When bulk GaAs (F-43m) in which 1.56% of the gallium sites are occupied by mercury (impurity density 3.4×10²⁰ cm⁻³) (periodic array of neutral dopants, at the undoped r2SCAN lattice, site symmetry -43m) is calculated with r2SCAN (remark: not checked against measurements), the mean nearest-neighbour distance of mercury is 2.579 Å, the deviation of the mercury position from the ideal site is 0.00 Å and the avg. NN bond length of the replaced host atom (undoped) is 2.454 Å.